decomposition step of surface-bound cyclic CCH(O)CH2CH2CHCHCH2CH2 to cyclic CCH(O)CH2CH2CCHCH2CH2 plus adsorbed H on Ir(100) by harmonic transition-state theory on RPBE//rev-vdW-DF2 -> log₁₀ of the forward rate constant k_f (s⁻¹) at 200 °C 12.5, log₁₀ of the forward rate constant k_f (s⁻¹) at 300 °C 12.6, log₁₀ of the forward rate constant k_f (s⁻¹) at 400 °C 12.7, log10 k_b (s⁻¹ per site, unit coverages) at 300 °C 7.1
Si2H6* → SiH3SiH2* + H* on Rh(211) precovered with 1.7 hfac nm⁻², 1.78 nm² cell, hfac: hexafluoroacetylacetonate by harmonic transition-state theory on optB88-vdW//rev-vdW-DF2 (remark: the same calculation in rev-vdW-DF2 missed its lab check on clean surfaces' barriers; an adsorbed state may be short-lived; only a state on top of the layer, and a chemisorbed one may have been missed; it may split as it lands; the layer has a lower arrangement that the search missed; the search may have missed a lower arrangement of the layer; the saddle is mainly another motion than the bond's breaking) -> log₁₀ of the forward rate constant k_f (s⁻¹) at 200 °C 8.7, log₁₀ of the forward rate constant k_f (s⁻¹) at 300 °C 9.0, log₁₀ of the forward rate constant k_f (s⁻¹) at 400 °C 9.3
dissociation of adsorbed SiCl3I into adsorbed SiCl2I and Cl on Ni/Si-terminated NiSi(010) (b < a < c setting) by harmonic transition-state theory on r2SCAN+rVV10//rev-vdW-DF2 (remark: the same calculation in rev-vdW-DF2 missed its lab check on barriers; only an estimate, as no saddle converged) -> log₁₀ of the forward rate constant k_f (s⁻¹) at 200 °C 10.3, log₁₀ of the forward rate constant k_f (s⁻¹) at 300 °C 10.7, log₁₀ of the forward rate constant k_f (s⁻¹) at 400 °C 10.9, log10 k_b (s⁻¹ per site, unit coverages) at 300 °C -2.9, common logarithm of the reaction probability per molecule striking the surface from the gas at 300 °C -0.6
reaction MoCp(CO)2(NO)* + H* → Mo(CO)2(NO)* + CpH* on Mo(321) precovered with 10.8 H per nm², surface cell area 1.67 nm² by harmonic transition-state theory on rev-vdW-DF2 (remark: this method missed its lab check on clean surfaces' barriers; an adsorbed state may be short-lived; the layer rearranges into a higher form than its reference, and a lower one may exist; only an estimate, as no saddle converged; may be too fast, as any rise to the separated fragments isn't counted; further bonds break past the saddle) -> log10 of the forward rate constant in s⁻¹ at 200 °C, per site at unit coverages -13.9, log10 of the forward rate constant in s⁻¹ at 300 °C, per site at unit coverages -8.8, log10 of the forward rate constant in s⁻¹ at 400 °C, per site at unit coverages -5.3
the reaction RuCl2(CO)3* → RuCl(CO)3* + Cl* on Ru(0001) precovered with 13.8 Al per nm², 1.02 nm² cell by harmonic transition-state theory on optB88-vdW//rev-vdW-DF2 (remark: the same calculation in rev-vdW-DF2 missed its lab check on clean surfaces' barriers; an adsorbed state may be short-lived; it may split as it lands; may be too fast, as any rise to the separated fragments isn't counted) -> log₁₀ of the forward rate constant k_f (s⁻¹) at 200 °C 11.5, log₁₀ of the forward rate constant k_f (s⁻¹) at 300 °C 11.7, log₁₀ of the forward rate constant k_f (s⁻¹) at 400 °C 11.9
Hf(NH2)F3(ads) → Hf(NH)F3(ads) + H(ads) on HfN(100) with mixed Hf/N termination by harmonic transition-state theory on RPBE//rev-vdW-DF2 (remark: the barrier may be too low, as DFT didn't follow the whole path) -> log₁₀ of the forward rate constant k_f (s⁻¹) at 200 °C 6.3, log₁₀ of the forward rate constant k_f (s⁻¹) at 300 °C 7.5, log₁₀ of the forward rate constant k_f (s⁻¹) at 400 °C 8.4, log10 k_b (s⁻¹ per site, unit coverages) at 300 °C 2.3
elementary step Al(CH3CH(CH2)CH3)2Br(ads) → Al(CH3CH(CH2)CH3)2(ads) + Br(ads) on ZrAl3(110) (D0₂₃ structure, Al termination) by harmonic transition-state theory on r2SCAN+rVV10//rev-vdW-DF2 (remark: the same calculation in rev-vdW-DF2 missed its lab check on barriers; a lower path, on which other bonds change too, may exist) -> log₁₀ of the forward rate constant k_f (s⁻¹) at 200 °C 10.2, log₁₀ of the forward rate constant k_f (s⁻¹) at 300 °C 10.6, log₁₀ of the forward rate constant k_f (s⁻¹) at 400 °C 10.9, log10 k_b (s⁻¹ per site, unit coverages) at 300 °C 8.9, common logarithm of the reaction probability per molecule striking the surface from the gas at 300 °C 0.0
the reaction Ti(CH3NCH2)(N(CH3)2)3* → Ti(N(CH3)2)3* + CH3NCH2* on Si/Ti-terminated C54-TiSi2(131) (axes a < b < c) by harmonic transition-state theory on optB88-vdW//rev-vdW-DF2 (remark: the same calculation in rev-vdW-DF2 missed its lab check on barriers) -> log₁₀ of the forward rate constant k_f (s⁻¹) at 200 °C 9.8, log₁₀ of the forward rate constant k_f (s⁻¹) at 300 °C 10.4, log₁₀ of the forward rate constant k_f (s⁻¹) at 400 °C 10.8, log10 k_b (s⁻¹ per site, unit coverages) at 300 °C -1.8
AlH3(N(CH3)3)* → AlH3* + N(CH3)3* on Al/Ru-terminated RuAl(110) by harmonic transition-state theory on RPBE//rev-vdW-DF2 (remark: it probably has a faster way to split) -> log₁₀ of the forward rate constant k_f (s⁻¹) at 200 °C 7.3, log₁₀ of the forward rate constant k_f (s⁻¹) at 300 °C 8.5, log₁₀ of the forward rate constant k_f (s⁻¹) at 400 °C 9.3, log10 k_b (s⁻¹ per site, unit coverages) at 300 °C 10.9, common logarithm of the reaction probability per molecule striking the surface from the gas at 300 °C 0.0
the reaction Al(CH2CHCH2)I* → AlI* + CH2CHCH2* on Al-terminated NiAl(100) by harmonic transition-state theory on optB88-vdW//rev-vdW-DF2 (remark: the same calculation in rev-vdW-DF2 missed its lab check on barriers; the saddle has no imaginary mode on a rigid slab; the barrier may be too low, as DFT didn't follow the whole path) -> log₁₀ of the forward rate constant k_f (s⁻¹) at 200 °C 10.1, log₁₀ of the forward rate constant k_f (s⁻¹) at 300 °C 10.5, log₁₀ of the forward rate constant k_f (s⁻¹) at 400 °C 10.8, log10 k_b (s⁻¹ per site, unit coverages) at 300 °C 4.4
the reaction MoO2I* → MoOI* + O* on Si-terminated Mo5Si3(110) by harmonic transition-state theory on RPBE//rev-vdW-DF2 (remark: the saddle has no imaginary mode on a rigid slab) -> log₁₀ of the forward rate constant k_f (s⁻¹) at 200 °C 11.6, log₁₀ of the forward rate constant k_f (s⁻¹) at 300 °C 11.9, log₁₀ of the forward rate constant k_f (s⁻¹) at 400 °C 12.2, log10 k_b (s⁻¹ per site, unit coverages) at 300 °C 8.1
the reaction AlCl* + H* → Al* + HCl* on Al-terminated Ni2Al3(10-11) by harmonic transition-state theory on optB88-vdW//rev-vdW-DF2 (remark: the same calculation in rev-vdW-DF2 missed its lab check on barriers; probably too high; only an estimate, as no saddle converged) -> log10 of the forward rate constant in s⁻¹ at 200 °C, per site at unit coverages -11.4, log10 of the forward rate constant in s⁻¹ at 300 °C, per site at unit coverages -6.8, log10 of the forward rate constant in s⁻¹ at 400 °C, per site at unit coverages -3.6, log10 k_b (s⁻¹ per site, unit coverages) at 300 °C 9.9